Simulation summary

| Formula | System | Theory | Remark | Result |
|---|---|---|---|---|
| CH₃ on Al/Co-terminated CoAl(110) with 7.7 preadsorbed Al(CH₃) per nm² | 0.91 nm² cell | r2SCAN+rVV10//rev-vdW-DF2 | the same calculation in rev-vdW-DF2 missed its lab check on clean surfaces; the slab's lower magnetic state isn't used | surface binding energy of the adsorbate, E_b (negative if bound) -0.59 eV; shift in adsorption energy vs. the clean surface (positive if weaker) 1.73 eV |
| Al(C₂H₅)₂Cl* on Al/Cu-terminated η2-CuAl(001), Miller indices in the b < c < a setting | - | r2SCAN+rVV10//rev-vdW-DF2 | the same calculation in rev-vdW-DF2 missed its lab check | surface binding energy of the adsorbate, E_b (negative if bound) -2.02 eV; formation energy referenced to solid Al and gas-phase CH₄, HCl and H₂ 0.00 eV |
| MoF6 adsorbed on Si-terminated tetragonal MoSi2(112) precovered with 6.5 CH3 per nm² | 1.24 nm² cell | RPBE//rev-vdW-DF2 | the same calculation in rev-vdW-DF2 missed its lab check on clean surfaces; the surface itself rearranges; the layer rearranges into a higher form than its reference, and a lower one may exist; the layer has a lower arrangement that the search missed; may include a further rebuilding of the surface | surface binding energy of the adsorbate, E_b (negative if bound) 0.18 eV |
| MoCp2Cl2 adsorbed on Mo(110) precovered with 3.4 C2H5 per nm² | 1.75 nm² cell | rev-vdW-DF2 | this method missed its lab check on clean surfaces; an adsorbed state may be short-lived; it may split as it lands | surface binding energy of the adsorbate, E_b (negative if bound) -2.34 eV; shift in adsorption energy vs. the clean surface (positive if weaker) 0.93 eV |
| ZnEt2 adsorbed on bare anatase TiO2(001) | coverage 0.78 per nm², intact | rev-vdW-DF2//r2SCAN+rVV10 | not checked against measurements; the real surface's reconstruction is left out; the surface is metastable, as it has a lower form; at best metastable, as a reacted form is lower in r2SCAN+rVV10; a bond of the surface opens | adsorption energy, negative when adsorption is favourable -1.11 eV |
| atomic I adsorbed on Al-terminated θ-CuAl2(001) precovered with 15.7 Al per nm² | 1.46 nm² cell | rev-vdW-DF2 | this method missed its lab check on clean surfaces | surface binding energy of the adsorbate, E_b (negative if bound) -2.80 eV; shift in adsorption energy vs. the clean surface (positive if weaker) 0.05 eV |
| Al(N(CH3)2)3 adsorbed on Al/Ni-terminated NiAl(110) precovered with 12.2 Al per nm² | 1.64 nm² cell | RPBE//rev-vdW-DF2 | the same calculation in rev-vdW-DF2 missed its lab check on clean surfaces | surface binding energy of the adsorbate, E_b (negative if bound) -0.65 eV; shift in adsorption energy vs. the clean surface (positive if weaker) 0.10 eV |
| RuF5 adsorbed on Ru(0001) precovered with 11.8 F per nm² | 1.02 nm² cell | rev-vdW-DF2 | this method missed its lab check on clean surfaces; an adsorbed state may be short-lived | surface binding energy of the adsorbate, E_b (negative if bound) -0.32 eV; shift in adsorption energy vs. the clean surface (positive if weaker) 4.11 eV |
| CH₃ adsorbed on Al-terminated RuAl(100) with 14.9 × 10¹⁴ atoms/cm² of predeposited Al | 1.07 nm² cell | optB88-vdW//rev-vdW-DF2 | the same calculation in rev-vdW-DF2 missed its lab check on clean surfaces; the layer is metastable | surface binding energy of the adsorbate, E_b (negative if bound) -2.41 eV; shift in adsorption energy vs. the clean surface (positive if weaker) -0.03 eV |
| SF6 adsorbed on bare Si0.5Ge0.5(100), with buckled dimers (p(2×2)) | coverage 0.82 per nm², intact | r2SCAN+rVV10 | this method missed its lab check; one random arrangement of the alloy; at best metastable, as a reacted form is lower in r2SCAN+rVV10 | adsorption energy, negative when adsorption is favourable -0.27 eV |
| MeNH2 adsorbed on bare monoclinic HfO2(-111) | coverage 0.76 per nm², intact | RPA+rSE@PBEsol//r2SCAN+rVV10 | not checked against measurements | adsorption energy, negative when adsorption is favourable -1.61 eV |
| Co(Me-amd)2 adsorbed on Co/Si-terminated CoSi2(110) | Me-amd: N,N'-dimethylacetamidinate | rev-vdW-DF2 | this method missed its lab check | surface binding energy of the adsorbate, E_b (negative if bound) -3.51 eV; formation energy referenced to solid Co and gas-phase CH₄, NH₃ and H₂ 7.13 eV |
| SiH₃N(CH₃)₂ on Co/Si-terminated CoSi(100) with 0.6 iPr-dad nm⁻² preadsorbed | 1.56 nm² cell, iPr-dad: 1,4-diisopropyl-1,4-diazabutadiene | RPBE//rev-vdW-DF2 | the same calculation in rev-vdW-DF2 missed its lab check on clean surfaces; it may split as it lands | surface binding energy of the adsorbate, E_b (negative if bound) -0.45 eV |
| RuCp2 adsorbed on GaN(10-10), with one NH2 on each top Ga and one H on each top N | coverage 1.01 per nm², intact | RPBE-D3//r2SCAN+rVV10 | not checked against measurements | adsorption energy, negative when adsorption is favourable -0.61 eV |
| adsorbed pyridine on the bare Nb(110) surface | coverage 0.81 per nm², intact | vdW-DF2 | the same calculation in r2SCAN+rVV10 missed its lab check | adsorption energy, negative when adsorption is favourable -1.42 eV |
| HCN adsorbed on the Ir(111) surface precovered with 3.9 × 10^14 N atoms/cm² | 1.03 nm² cell | RPBE//rev-vdW-DF2 | the same calculation in rev-vdW-DF2 missed its lab check on clean surfaces | surface binding energy of the adsorbate, E_b (negative if bound) -0.46 eV; shift in adsorption energy vs. the clean surface (positive if weaker) 0.21 eV |